GaMoTa₂ [No. 123], (110) face, slab thickness = 4.7 Å / PET-MAD-S 1.6 (machine-learned potential) / surface formation energy: 2.17 J m-2
La₂Mg₅Ca [No. 139] / mTASK / calculated bandgap energy: 0.00 eV
MnCuTe₂ [No. 115] / r²SCAN / E_form: -0.30 eV per atom
L12 Ga₃Sc [No. 221], Sn at the Ga position, 1-in-24 replacement / LDA (remark: doubtful) / density of electronic states g(E) within roughly 0.4 eV on either side of the Fermi level: 0.349 states/eV per atom
β-molybdenum diboride, Cl at the B position (site 2 of 2), 1-in-16 replacement / r²SCAN+SOC (remark: doubtful: it includes the strain energy of another functional's geometry) / ΔE_sub: 9.28 eV
Hf2SnS5Se, sheet / r²SCAN / electron affinity: 5.46 eV
AgTaCl6 [R-3], neutral Ag vacancy, 32-atom cell / r²SCAN / M_tot per cell: 0.999 Bohr magnetons / largest local spin magnetic moment μ_spin: 0.129 Bohr magnetons
GaZnPdRh, (110) film, approx. thickness 8 Å, Al instead of the outermost Ga / rev-vdW-DF2 (remark: doubtful) / density of electronic states g(E) within roughly 0.2 eV on either side of the Fermi level: 0.376 states/eV per atom
CoYGe₂ [No. 63] / r²SCAN / density of electronic states g(E) within roughly 0.2 eV on either side of the Fermi level: 0.436 states/eV per atom
Y₂TeS [No. 160] / HSEsol (remark: doubtful: the average over energy may be far from the value at the Fermi level itself, and can even change the other way) / density of electronic states g(E) within roughly 0.4 eV on either side of the Fermi level: 0.243 states/eV per atom
FeSO₄ (iron(II) sulphate) [No. 31], neutral O vacancy defect (site 2 of 3), 24-atom simulation cell / MGGAC (remark: not the ground state) / M_tot per cell: 16 Bohr magnetons / largest local spin magnetic moment μ_spin: 3.739 Bohr magnetons
RbPS3 [Immm], neutral S vacancy (3-fold site), 40-atom cell, from the pure elements / r²SCAN+D3(BJ)-ATM (remark: doubtful: it includes the strain energy of another functional's geometry) / E_form: 1.20 eV